Relaxed structures from a DFT study of one Ar atom in amorphous ZrSiO4

They can include metastable forms, forms that only their symmetry keeps from distorting, and reference structures, such as a clean host or a free molecule. Many lattices were held, and may come from another functional. Learned potentials proposed many of the starting structures, and made any amorphous part.

A cell of the film with one added Ar (1 Ar, 72 O, 18 Si and 18 Zr atoms), relaxed in r2SCAN+rVV10:
109
Lattice="11.0825 0.2648 -0.0684 0.2659 10.9718 -0.0419 -0.0773 -0.031 11.6373" pbc="T T T"
Zr 0.386 3.344 -0.009
Zr 0.269 10.82 0.006
O 0.704 8.244 0.394
O 4.667 3.511 0.792
O 9.75 4.096 0.759
O 1.222 5.146 0.917
Si 6.319 6.303 0.933
O 6.295 7.983 1.131
O 2.202 10.131 1.182
O 9.861 10.725 1.294
O 4.288 0.523 1.45
O 0.611 1.628 1.395
O 7.716 5.693 1.384
Zr 3.185 4.652 1.514
O 2.864 7.454 1.468
Si 1.713 8.594 1.598
Zr 5.777 1.996 1.686
O 7.469 3.061 1.66
Si 8.491 4.3 1.753
O 5.096 5.888 1.957
Si 3.403 10.745 2.152
Si 8.934 11.064 2.541
O 7.031 0.258 2.563
O 2.344 3.185 2.565
Si 1.366 1.948 2.837
O 0.944 8.811 2.975
O 3.71 9.366 3.016
Zr 4.309 7.39 3.125
O 2.324 0.66 3.319
O 9.231 1.423 3.298
O 9.048 4.589 3.266
O 5.138 2.612 3.436
O 2.956 5.727 3.391
O 9.811 7.187 3.704
O 8.959 9.829 3.686
O 0.498 4.858 3.775
Si 10.046 5.61 4.014
O 0.397 2.131 4.115
O 6.042 8.188 4.226
O 5.129 10.878 4.284
Zr 10.762 8.825 4.365
Zr 6.964 10.144 4.443
Si 1.745 5.592 4.484
Si 10.149 1.643 4.6
O 1.031 6.995 5
O 3.627 7.651 5.037
Zr 4.92 1.797 5.196
Zr 3.51 9.804 5.169
O 10.833 11.135 5.152
O 6.856 1.018 5.512
O 9.919 5.445 5.631
O 9.367 2.435 5.745
O 5.181 5.43 5.664
O 1.641 9.294 5.745
O 2.363 5.223 5.935
O 3.108 2.75 6.143
Zr 5.618 7.262 6.135
O 8.044 7.09 6.44
O 10.041 8.915 6.43
O 3.753 0.457 6.507
O 7.316 9.452 6.457
O 7.63 4.523 6.557
O 4.695 9.073 6.61
O 5.611 2.948 6.739
Si 8.753 5.613 6.705
Zr 7.678 2.563 6.805
Zr 2.03 7.308 6.79
Zr 4.093 4.447 6.969
Si 8.562 8.568 6.999
Zr 0.325 10.443 7.164
Si 2.846 1.574 7.3
O 1.396 0.877 7.392
Ar 0.392 3.419 7.512
O 3.7 6.57 7.647
O 0.756 6.358 7.992
O 5.984 7.451 8.144
O 9.701 0.558 8.242
O 9.348 5.683 8.214
O 1.493 8.966 8.173
Zr 5.641 9.511 8.368
O 8.506 2.775 8.616
O 8.581 8.667 8.604
O 3.379 2.23 8.672
O 6.382 0.179 8.932
Si 10.708 6.114 8.924
O 4.648 4.607 8.981
O 3.832 9.997 8.954
Si 9.254 1.597 9.425
Si 2.452 9.35 9.459
Zr 4.604 6.609 9.679
O 10.429 7.374 9.969
O 0.317 4.871 10.1
O 2.79 7.849 10.097
Si 9.348 8.624 10.052
O 5.576 8.533 10.294
O 10.127 9.968 10.338
O 1.647 10.412 10.327
Si 6.64 0.672 10.449
O 10.559 1.912 10.421
Zr 4.047 3.191 10.389
O 8.181 1.125 10.557
O 5.613 1.831 10.908
O 3.253 5.507 11.044
O 5.925 5.95 11.037
O 8.172 8.274 11.104
Zr 1.423 6.509 11.166
O 2.282 3.03 11.265
Si 6.679 8.827 11.45
O 6.744 10.444 11.524

A cell of the film with one added Ar (1 Ar, 72 O, 18 Si and 18 Zr atoms), relaxed in r2SCAN+rVV10:
109
Lattice="11.0825 0.2648 -0.0684 0.2659 10.9718 -0.0419 -0.0773 -0.031 11.6373" pbc="T T T"
Zr 0.306 10.772 0.002
O 0.846 8.034 0.324
O 4.596 3.546 0.762
O 9.821 4.022 0.804
O 1.31 5.107 0.772
Si 6.367 6.367 1.038
O 6.353 8.049 1.203
O 2.266 9.983 1.17
O 0.662 1.525 1.346
O 9.889 10.681 1.292
O 4.318 0.469 1.436
O 7.787 5.715 1.354
O 3.013 7.32 1.526
Si 1.81 8.419 1.55
Zr 5.759 2.005 1.624
O 7.446 3.092 1.619
Zr 3.207 4.759 1.553
Si 8.521 4.289 1.727
O 5.21 5.882 2.103
Si 3.437 10.667 2.131
O 2.324 3.191 2.419
O 7.048 0.264 2.549
Si 8.947 11.059 2.521
Si 1.417 1.918 2.767
O 0.999 8.636 2.91
O 3.753 9.326 3.053
O 9.26 1.431 3.247
O 9.071 4.586 3.242
Zr 4.361 7.359 3.242
O 2.364 0.636 3.26
O 5.122 2.628 3.367
O 3.012 5.68 3.509
O 0.556 4.886 3.729
O 9.846 7.193 3.66
O 8.981 9.832 3.679
Si 10.092 5.614 3.942
O 0.447 2.13 4.038
O 6.062 8.18 4.283
Zr 10.81 8.828 4.316
O 5.153 10.887 4.29
Si 10.203 1.645 4.534
Zr 7.004 10.154 4.456
Si 1.755 5.581 4.556
Zr 4.898 1.821 5.124
O 1.038 6.992 5.061
O 3.639 7.667 5.142
O 10.878 11.125 5.073
Zr 3.567 9.821 5.186
O 6.881 1.046 5.443
O 9.986 5.422 5.551
O 9.443 2.433 5.694
O 5.178 5.454 5.652
O 1.681 9.319 5.723
O 3.11 2.844 5.882
O 2.303 5.235 6.051
Zr 5.632 7.255 6.191
O 3.581 0.548 6.443
O 8.106 7.101 6.411
O 10.153 8.88 6.419
O 7.459 9.504 6.436
O 7.652 4.539 6.465
Si 8.798 5.606 6.587
O 4.838 9.183 6.603
Zr 7.708 2.567 6.677
O 5.613 2.949 6.667
Zr 2.05 7.324 6.834
Zr 4.109 4.428 6.982
Si 8.659 8.572 6.979
Si 2.71 1.779 7.103
Zr 0.409 10.499 7.093
O 1.224 1.185 7.281
O 3.766 6.637 7.621
O 9.483 5.603 8.045
O 1.586 9.032 8.149
O 6.058 7.47 8.178
O 9.783 0.349 8.286
O 0.965 6.349 8.32
O 3.307 2.593 8.379
O 8.621 2.58 8.429
Zr 5.703 9.536 8.398
O 8.638 8.63 8.59
O 6.402 0.226 8.909
O 4.805 4.664 8.939
Si 10.716 6.003 8.925
O 3.896 10.054 8.964
Si 9.314 1.476 9.37
Si 2.531 9.37 9.464
Zr 4.678 6.637 9.669
O 0.231 4.665 10.042
O 10.323 7.203 10.002
O 2.874 7.857 10.077
Si 9.353 8.54 10.06
Ar 7.84 4.538 10.18
Zr 4.019 3.272 10.336
O 5.592 8.57 10.323
O 1.706 10.4 10.346
Si 6.651 0.714 10.429
O 10.582 1.821 10.399
O 10.197 9.834 10.394
O 8.206 1.125 10.515
O 5.614 1.877 10.871
O 3.26 5.395 10.879
Zr 1.455 6.401 10.917
O 2.259 2.848 11.025
O 8.15 8.271 11.101
O 5.804 6.059 11.184
Si 6.688 8.866 11.484
O 6.764 10.489 11.512
Zr 0.361 3.226 11.605

A cell of the film with one added Ar (1 Ar, 72 O, 18 Si and 18 Zr atoms), relaxed in r2SCAN+rVV10:
109
Lattice="11.027 0.1144 0.3811 0.112 11.259 0.0168 0.3667 0.0094 11.611" pbc="T T T"
Zr 6.856 9.54 0.311
Zr 1.813 8.161 0.528
O 3.143 1.893 0.833
Si 8.862 4.541 0.768
Zr 9.83 7.769 0.809
O 6.312 1.727 0.926
Zr 10.136 1.741 1.045
O 2.235 4.199 1.005
O 3.68 7.167 1.072
O 4.962 9.991 1.122
O 7.437 4.883 1.44
Zr 3.417 11.056 1.439
O 0.64 6.526 1.47
O 7.922 8.369 1.554
O 0.116 0.271 1.829
O 10.064 3.915 1.763
O 11.108 9.056 1.975
O 7.193 10.708 2.088
Si 7.032 1.056 2.18
O 2.669 9.38 2.221
Zr 0.602 4.816 2.371
O 8.573 1.559 2.495
O 5.146 4.315 2.484
Zr 3.483 3.269 2.608
Si 6.424 5.317 2.633
O 5.911 6.859 2.683
Zr 4.33 8.179 2.81
O 4.063 1.119 2.935
O 1.36 2.821 3.046
Si 10.965 10.255 3.04
O 2.49 5.036 3.444
O 9.384 10.214 3.486
O 8.94 7.31 3.597
Zr 7.638 8.943 3.616
O 6.496 1.417 3.724
O 5.47 9.414 3.856
O 7.377 5.112 3.971
O 0.738 9.971 4.075
Si 4.94 1.389 4.282
O 10.132 5.071 4.303
O 3.281 7.441 4.274
Si 8.71 5.949 4.415
Zr 8.72 0.707 4.532
Si 0.905 2.186 4.498
O 10.482 1.612 4.677
O 4.422 2.885 4.66
Si 2.76 5.994 4.739
O 2.147 1.24 4.937
O 7.45 10.477 5.189
O 1.264 6.165 5.406
O 6.952 7.998 5.36
O 4.715 0.398 5.507
O 0.783 3.374 5.598
O 3.838 5.342 5.723
O 8.702 6.088 6.047
Zr 5.676 9.633 5.957
Si 11.298 10.056 6.028
O 9.795 10.651 6.075
O 0.286 8.441 6.225
O 8.129 1.453 6.278
Zr 10.439 4.841 6.504
Zr 2.792 0.365 6.592
O 1.129 10.879 6.623
Zr 4.629 3.819 6.655
O 3.702 9.789 6.685
Si 0.965 7.094 6.78
O 6.529 3.364 6.854
Si 7.889 2.657 7.341
Zr 7.383 7.274 7.278
O 9.123 3.67 7.354
O 5.484 8.1 7.441
O 2.363 7.214 7.514
O 3.554 2.239 7.553
Zr 8.442 10.872 7.591
O 6.324 10.908 7.709
O 10.894 6.24 7.843
O 8.217 8.904 7.847
O 4.749 4.683 8.418
Zr 3.632 8.467 8.395
O 7.893 1.69 8.668
Ar 0.479 3.389 8.756
O 6.993 5.994 8.771
O 1.994 9.552 8.912
O 9.826 10.909 8.975
O 2.494 0.75 9.206
Si 3.624 1.935 9.165
Si 5.77 11.031 9.245
O 5.087 1.316 9.53
Si 5.933 5.008 9.49
O 4.621 9.991 9.466
O 6.647 3.671 10.047
Si 1.976 10.683 10.008
O 3.246 3.144 10.145
O 7.022 11.004 10.31
O 3.575 7.665 10.359
Si 9.98 10.757 10.542
O 0.48 11.043 10.558
Zr 7.487 2.052 10.676
O 5.24 5.634 10.824
O 0.735 7.982 10.87
Si 4.846 7.125 11.24
O 6.181 8.033 11.192
O 9.344 9.397 11.159
O 9.158 0.726 11.389
O 1.095 2.344 11.419
O 2.704 10.315 11.424
O 9.066 3.201 11.465
Si 2.562 2.937 11.607
O 9.768 5.936 11.78

A cell of the film with one added Ar (1 Ar, 72 O, 18 Si and 18 Zr atoms), relaxed in r2SCAN+rVV10:
109
Lattice="11.027 0.1144 0.3811 0.112 11.259 0.0168 0.3667 0.0094 11.611" pbc="T T T"
Zr 6.866 9.528 0.333
Zr 1.825 8.165 0.542
Si 8.877 4.543 0.769
Zr 9.838 7.784 0.844
O 6.334 1.72 0.932
O 3.118 1.868 0.858
Zr 10.163 1.753 1.026
O 2.244 4.175 1.016
O 3.686 7.159 1.082
O 4.98 9.979 1.151
O 7.445 4.851 1.44
O 0.656 6.529 1.479
Zr 3.43 11.046 1.459
O 7.931 8.365 1.586
O 0.146 0.288 1.822
O 10.094 3.921 1.751
O 11.131 9.064 2.002
O 7.222 10.709 2.099
Si 7.064 1.057 2.185
O 2.686 9.369 2.235
Zr 0.623 4.818 2.378
O 8.603 1.566 2.494
O 5.161 4.281 2.482
Zr 3.491 3.253 2.617
Si 6.432 5.29 2.629
O 5.908 6.825 2.678
Zr 4.358 8.168 2.817
O 4.09 1.113 2.946
Si 10.992 10.28 3.046
O 1.375 2.837 3.086
O 2.526 5.042 3.436
O 9.414 10.233 3.499
O 8.962 7.299 3.616
Zr 7.673 8.952 3.639
O 6.529 1.415 3.732
O 5.507 9.4 3.866
O 7.389 5.094 3.966
O 0.775 10.013 4.077
Si 4.973 1.383 4.29
O 10.143 5.051 4.31
O 3.32 7.438 4.294
Si 8.719 5.93 4.418
Zr 8.744 0.725 4.544
Si 0.929 2.192 4.535
O 10.505 1.627 4.695
O 4.458 2.877 4.679
Si 2.793 5.987 4.741
O 2.175 1.244 4.955
O 7.481 10.485 5.211
O 1.287 6.157 5.388
O 6.988 7.998 5.372
O 4.745 0.387 5.511
Si 0.302 9.958 5.646
O 0.809 3.362 5.657
O 3.86 5.323 5.732
Zr 5.703 9.626 5.968
O 8.692 6.042 6.053
O 9.829 10.668 6.082
O 0.306 8.444 6.187
O 8.171 1.479 6.294
Zr 10.448 4.831 6.51
Zr 2.829 0.363 6.606
O 1.165 10.872 6.639
Zr 4.682 3.816 6.664
Si 0.982 7.1 6.746
O 3.733 9.786 6.7
O 6.596 3.401 6.89
Zr 7.406 7.264 7.291
Si 7.943 2.664 7.382
O 5.505 8.083 7.443
O 9.204 3.65 7.46
O 2.373 7.224 7.493
O 3.617 2.227 7.567
Zr 8.471 10.867 7.593
O 6.354 10.891 7.719
O 10.897 6.257 7.809
O 8.245 8.896 7.844
O 4.769 4.697 8.423
Zr 3.653 8.452 8.4
O 7.914 1.663 8.685
O 7.014 6 8.797
O 2.019 9.536 8.925
O 9.847 10.879 8.984
O 2.527 0.734 9.199
Si 3.672 1.907 9.176
Si 5.806 10.999 9.258
O 5.128 1.282 9.55
Si 5.951 5.007 9.502
O 4.654 9.962 9.474
Ar 1.294 5.181 9.801
O 6.663 3.661 10.043
Si 1.999 10.674 10.013
O 3.322 3.104 10.171
O 7.053 10.975 10.326
O 3.588 7.65 10.364
Si 10 10.749 10.553
O 0.503 11.034 10.562
Zr 7.505 2.047 10.683
O 5.254 5.62 10.84
O 0.736 8.011 10.894
O 6.191 8.02 11.213
O 9.356 9.403 11.195
Si 4.855 7.113 11.253
O 9.185 0.733 11.385
O 1.103 2.353 11.357
O 2.732 10.314 11.43
O 9.088 3.208 11.458
Si 2.572 2.923 11.602
O 9.753 5.962 11.812

A cell of the film with one added Ar (1 Ar, 72 O, 18 Si and 18 Zr atoms), relaxed in r2SCAN+rVV10:
109
Lattice="11.027 0.1144 0.3811 0.112 11.259 0.0168 0.3667 0.0094 11.611" pbc="T T T"
O 9.226 5.938 0.348
O 5.481 8.269 0.319
Zr 6.814 9.77 0.327
Ar 4.697 3.946 0.35
Zr 1.789 8.085 0.503
O 5.04 10.813 0.609
O 2.823 1.834 0.807
O 6.406 1.829 0.886
Si 8.802 4.483 0.866
Zr 9.771 7.779 0.9
Zr 10.093 1.704 1.039
O 2.012 4.154 0.956
O 3.552 6.797 1.052
Zr 3.384 11.114 1.361
O 0.566 6.54 1.487
O 7.87 8.487 1.541
O 7.383 4.618 1.626
O 0.122 0.29 1.844
O 10.04 3.858 1.802
O 11.156 9.079 1.99
O 2.933 9.239 2.026
O 7.134 10.792 2.113
Si 6.995 1.153 2.194
Zr 0.552 4.82 2.356
O 8.553 1.578 2.524
Zr 3.391 3.294 2.605
O 5.998 6.705 2.718
Zr 4.394 7.934 2.723
O 4.025 1.24 2.871
O 5.148 4.239 2.937
Si 6.465 5.167 2.855
Si 10.966 10.267 3.05
O 1.354 2.848 3.115
O 2.458 5.064 3.413
O 8.99 7.289 3.451
Zr 7.635 8.96 3.545
O 9.38 10.226 3.46
O 6.429 1.508 3.719
O 5.47 9.319 3.684
O 7.489 5.106 4.142
O 0.724 9.948 4.093
Si 4.868 1.415 4.261
O 10.188 5.057 4.322
O 3.323 7.41 4.265
Si 8.823 6.008 4.409
Zr 8.698 0.707 4.526
Si 0.881 2.169 4.539
O 10.449 1.63 4.692
Si 2.745 5.988 4.734
O 4.265 2.809 4.808
O 2.081 1.148 4.898
O 7.38 10.505 5.105
O 6.987 8.007 5.264
O 4.63 0.288 5.362
O 1.252 6.186 5.397
O 0.806 3.323 5.687
O 3.788 5.315 5.737
Zr 5.632 9.623 5.847
O 8.919 6.285 6.016
Si 11.262 10.034 6.053
O 9.754 10.631 6.077
O 8.105 1.475 6.251
Zr 10.493 4.852 6.524
Zr 2.768 0.343 6.562
O 1.106 10.848 6.648
Zr 4.583 3.818 6.689
O 11.291 8.534 6.651
O 3.7 9.78 6.705
O 6.494 3.374 6.827
Si 0.999 7.087 6.803
Zr 7.468 7.363 7.158
Si 7.877 2.702 7.291
O 9.116 3.71 7.302
O 5.52 8.104 7.357
O 2.427 7.208 7.473
O 3.525 2.206 7.558
Zr 8.402 10.932 7.616
O 6.263 10.961 7.623
O 11.01 6.172 7.913
O 8.209 8.974 7.876
O 4.786 4.755 8.444
O 7.208 5.896 8.445
Zr 3.686 8.45 8.384
O 7.9 1.741 8.621
O 2.006 9.467 8.913
O 9.832 10.955 8.953
O 2.47 0.666 9.184
Si 3.561 1.881 9.165
Si 5.772 11.045 9.189
Si 6.111 5.116 9.309
O 5.047 1.308 9.533
O 4.715 9.917 9.461
O 6.771 3.779 9.945
Si 1.935 10.608 9.996
O 3.101 3.098 10.101
O 7.123 11.019 10.125
O 3.578 7.695 10.407
O 5.684 6.108 10.532
Si 9.944 10.737 10.516
Zr 7.527 2.107 10.619
O 0.445 10.982 10.55
O 0.648 7.937 10.902
O 9.274 9.401 11.14
O 0.871 2.392 11.209
Si 4.821 7.181 11.328
O 9.123 0.708 11.383
O 2.65 10.252 11.408
Si 2.338 2.907 11.534
O 9.062 3.214 11.462

A cell of the film with one added Ar (1 Ar, 72 O, 18 Si and 18 Zr atoms), relaxed in r2SCAN+rVV10:
109
Lattice="10.8465 -0.001 -0.0939 0.0028 11.5066 -0.1715 -0.0939 -0.1767 11.2405" pbc="T T T"
Zr 10.593 0.562 0.027
Si 5.465 2.227 0.187
O 9.007 3.371 0.183
Si 2.302 7.474 0.328
O 9.224 8.376 0.349
O 6.58 1.105 0.499
O 6.263 6.48 0.475
O 3.614 6.66 0.76
O 7.802 10.393 0.915
O 9.011 5.766 0.994
O 9.132 1.051 1.323
Si 5.078 7.043 1.384
Si 7.649 0.457 1.529
Zr 2.892 1.217 1.5
O 1.355 7.977 1.534
O 5.117 8.657 1.499
O 4.853 2.757 1.601
O 1.972 2.979 1.562
Si 8.871 4.202 1.584
Si 8.749 9.293 1.636
Zr 0.125 6.159 1.803
O 3.575 10.852 1.829
O 0.764 0.711 1.992
O 7.44 3.926 2.225
O 10.344 4.191 2.333
O 10.063 10.1 2.285
Si 4.291 9.594 2.558
O 8.017 8.416 2.737
O 5.105 6.244 2.824
O 10.39 7.412 3.03
Si 0.044 11.403 3.016
O 7.247 0.52 3.083
Zr 5.538 4.048 3.075
O 1.611 5.691 3.088
O 3.277 8.486 3.29
Zr 1.633 3.619 3.375
Zr 1.133 8.713 3.528
O 5.284 10.136 3.689
O 1.3 10.652 3.691
O 2.803 1.844 3.83
O 3.582 4.399 3.784
O 10.005 0.797 4.104
O 5.349 2.048 4.166
Zr 3.388 6.442 4.178
O 8.541 5.7 4.274
Zr 8.881 7.652 4.425
Zr 6.122 0.156 4.694
O 8.6 3.043 4.725
O 6.32 4.414 4.812
Si 3.931 1.986 4.997
O 10.476 9.02 4.981
Si 7.892 4.483 5.113
O 1.736 7.511 5.095
Si 9.102 1.589 5.176
O 0.781 3.124 5.166
O 7.601 8.83 5.346
O 7.901 0.67 5.816
O 4.25 0.637 5.881
O 4.019 6.521 6
O 3.89 3.205 6.069
Ar 1.16 11.186 6.278
O 9.833 6.954 6.439
O 5.935 10.506 6.391
O 9.921 1.777 6.618
Zr 0.53 8.204 6.639
Si 0.381 2.888 6.704
O 8.035 4.808 6.686
Si 7.023 9.343 6.714
O 10.663 4.244 7.237
O 6.34 8.147 7.547
Si 4.429 3.438 7.579
O 1.458 2.22 7.674
O 2.332 8.528 7.729
O 8.176 10.027 7.685
O 6.053 3.535 7.8
Zr 9.35 5.603 7.836
Zr 4.681 0.046 7.937
Zr 3.417 6.681 7.883
Zr 8.284 0.638 8.042
O 3.785 4.752 8.189
O -0.056 9.339 8.275
O 4.045 2.066 8.385
O 6.474 0.881 8.458
O 1.41 6.114 8.539
O 2.752 11.349 8.517
O 8.383 2.788 8.964
Si 5.736 8.515 9.041
O 5.038 9.962 8.966
Si 6.905 3.652 9.156
O 9.201 7.219 9.18
O 4.696 7.306 9.27
Zr 1.721 9.801 9.302
O 7.592 5.119 9.395
Zr 2.262 1.85 9.473
Zr 9.199 9.27 9.534
O 10.341 4.626 9.726
Si 1.134 5.077 9.744
O 9.015 -0.073 9.774
O 10.742 1.994 9.917
Si 9.644 3.154 10.016
O 2.013 3.791 10.005
O 7.053 8.483 10.011
O 6.047 3.165 10.44
O 2.471 8.432 10.502
O 0.024 9.967 10.667
Zr 7.849 6.679 10.779
O 3.964 1.408 10.896
O 1.707 0.44 10.956
O 1.155 6.053 11.112

A cell of the film with one added Ar (1 Ar, 72 O, 18 Si and 18 Zr atoms), relaxed in r2SCAN+rVV10:
109
Lattice="10.8465 -0.001 -0.0939 0.0028 11.5066 -0.1715 -0.0939 -0.1767 11.2405" pbc="T T T"
Zr 10.6 0.53 0.02
Si 5.461 2.217 0.162
O 9.008 3.356 0.175
Si 2.299 7.492 0.344
O 9.213 8.375 0.354
O 6.582 1.103 0.486
O 6.271 6.495 0.484
O 3.618 6.681 0.761
O 7.801 10.394 0.943
O 9.018 5.764 0.978
O 9.145 1.043 1.3
Si 5.08 7.061 1.387
Si 7.656 0.467 1.518
Zr 2.898 1.201 1.473
O 5.136 8.674 1.511
O 4.84 2.771 1.562
O 1.941 2.932 1.553
Si 8.884 4.2 1.566
O 1.348 7.979 1.555
Si 8.754 9.291 1.649
Zr 0.122 6.176 1.817
O 3.546 10.84 1.838
O 0.792 0.639 1.983
O 7.454 3.926 2.209
O 10.349 4.19 2.322
O 10.078 10.088 2.307
Si 4.295 9.601 2.564
O 5.095 6.259 2.823
O 8.031 8.414 2.756
Zr 5.558 4.074 3.034
Si 0.036 11.412 3.041
O 7.249 0.573 3.067
O 1.617 5.668 3.068
O 10.408 7.428 3.058
O 3.276 8.484 3.281
Zr 1.629 3.603 3.364
Zr 1.127 8.748 3.556
O 5.279 10.189 3.683
O 3.587 4.391 3.768
O 1.231 10.697 3.843
O 2.829 1.866 3.852
O 9.962 0.853 4.04
O 5.379 2.142 4.118
Zr 3.371 6.427 4.177
O 8.576 5.702 4.269
Zr 8.893 7.654 4.447
Zr 6.13 0.221 4.679
O 8.577 3.059 4.761
O 6.321 4.485 4.778
Si 3.979 2.11 4.982
O 10.482 9.03 5.042
O 0.762 3.132 5.148
Si 7.886 4.513 5.114
O 1.696 7.469 5.071
Si 9.093 1.596 5.165
O 7.567 8.777 5.359
O 7.894 0.675 5.803
Ar 3.133 9.944 5.777
O 4.398 0.811 5.898
O 3.969 6.514 6.019
O 3.895 3.305 6.082
O 5.952 10.541 6.375
O 9.842 6.917 6.45
O 9.946 1.707 6.59
Si 0.384 2.836 6.682
O 8.019 4.847 6.686
Zr 0.529 8.156 6.668
Si 6.991 9.341 6.706
O 10.633 4.162 7.256
O 6.266 8.171 7.541
O 1.475 2.148 7.617
Si 4.452 3.446 7.597
O 8.157 10.006 7.678
O 6.081 3.51 7.785
Zr 9.365 5.565 7.849
O 2.273 8.419 7.842
Zr 4.683 0.065 7.924
Zr 3.428 6.647 7.925
Zr 8.283 0.616 8.033
O -0.051 9.431 8.209
O 3.848 4.743 8.279
O 4.046 2.067 8.379
O 2.698 11.336 8.41
O 6.482 0.87 8.476
O 1.415 6.039 8.536
O 8.399 2.778 8.953
O 5.011 9.986 8.975
Si 6.922 3.64 9.148
Si 5.711 8.538 9.053
O 9.227 7.215 9.173
O 4.685 7.326 9.313
Zr 1.711 9.81 9.3
Zr 2.245 1.815 9.433
O 7.603 5.11 9.396
Zr 9.199 9.264 9.497
O 10.352 4.606 9.746
O 9.009 -0.086 9.77
Si 1.145 5.046 9.772
O 10.748 1.966 9.909
Si 9.655 3.131 10.013
O 2.008 3.745 10.011
O 7.059 8.493 9.986
O 6.05 3.156 10.422
O 2.464 8.476 10.55
O 0.007 9.935 10.652
Zr 7.851 6.685 10.773
O 1.716 0.389 10.918
O 3.968 1.372 10.869
O 1.169 6.05 11.122

A cell of the film with one added Ar (1 Ar, 72 O, 18 Si and 18 Zr atoms), relaxed in r2SCAN+rVV10:
109
Lattice="10.8465 -0.001 -0.0939 0.0028 11.5066 -0.1715 -0.0939 -0.1767 11.2405" pbc="T T T"
Zr 10.58 0.614 0.023
Ar 4.143 4.687 0.02
Si 5.53 2.039 0.147
O 9.071 3.356 0.141
Si 2.266 7.657 0.339
O 6.613 0.877 0.406
O 9.342 8.265 0.394
O 6.287 6.67 0.513
O 8.06 10.346 0.825
O 3.643 7.097 0.881
O 8.995 5.75 0.973
O 9.135 1.087 1.351
Zr 2.932 1.187 1.429
Si 7.698 0.365 1.494
O 1.989 2.933 1.494
Si 8.893 4.183 1.542
Si 5.149 7.229 1.483
O 1.27 8.076 1.536
O 4.942 2.487 1.615
O 5.314 8.813 1.738
Si 8.907 9.24 1.657
Zr 0.102 6.236 1.768
O 3.533 10.833 1.84
O 0.824 0.631 1.982
O 7.447 3.893 2.155
O 10.367 4.208 2.29
O 10.195 10.047 2.368
Si 4.264 9.651 2.666
O 5.118 6.274 2.819
O 8.093 8.469 2.778
O 7.183 0.369 3.015
Zr 5.535 4.004 2.991
O 1.642 5.7 2.968
O 10.425 7.389 3.108
Si 0.13 11.405 3.075
Zr 1.62 3.633 3.3
O 3.249 8.491 3.307
Zr 1.132 8.747 3.604
O 3.593 4.398 3.695
O 2.793 1.896 3.848
O 5.086 10.238 3.894
O 1.31 10.698 3.913
O 10.012 0.844 4.038
Zr 3.399 6.437 4.144
O 5.353 2.099 4.175
O 8.539 5.714 4.239
Zr 8.891 7.659 4.478
Zr 6.112 0.218 4.707
O 8.57 3.043 4.669
O 6.311 4.444 4.708
Si 3.923 2.065 5.007
Si 9.113 1.604 5.128
O 0.747 3.249 5.119
Si 7.876 4.492 5.052
O 1.722 7.448 5.11
O 10.503 9.012 5.089
O 7.552 8.789 5.388
O 7.925 0.671 5.768
O 4.271 0.748 5.923
O 4.074 6.581 5.956
O 3.897 3.311 6.055
O 9.799 6.909 6.435
O 5.938 10.574 6.413
O 9.937 1.785 6.557
Si 0.381 2.911 6.65
O 8.009 4.785 6.634
Zr 0.549 8.117 6.706
Si 6.98 9.371 6.731
O 10.65 4.214 7.296
O 1.473 2.161 7.536
Si 4.417 3.535 7.574
O 6.248 8.214 7.582
O 2.349 8.615 7.69
O 8.146 10.048 7.698
O 6.033 3.607 7.833
Zr 9.291 5.584 7.821
Zr 3.465 6.805 7.831
Zr 4.671 0.129 7.935
Zr 8.3 0.669 7.995
O 10.775 9.402 8.14
O 3.779 4.87 8.161
O 6.497 0.976 8.403
O 4.025 2.169 8.387
O 2.682 -0.087 8.515
O 1.365 6.253 8.453
O 8.444 2.84 8.898
O 5.035 10.07 9.012
O 9.147 7.262 9.129
Si 5.709 8.608 9.097
Si 6.93 3.611 9.163
Zr 1.669 9.926 9.247
O 4.648 7.411 9.323
Zr 2.206 1.882 9.373
O 7.559 5.106 9.435
Zr 9.168 9.32 9.53
O 9.026 -0.004 9.739
O 10.32 4.738 9.743
Si 1.111 5.205 9.663
O 1.898 3.842 9.785
O -0.068 2.036 9.96
Si 9.694 3.21 9.965
O 7.061 8.546 10.025
O 6.191 2.978 10.45
O 2.385 8.581 10.47
O -0.035 10.021 10.663
O 3.996 1.325 10.817
Zr 7.863 6.696 10.768
O 1.699 0.423 10.862
O 1.26 6.13 11.073
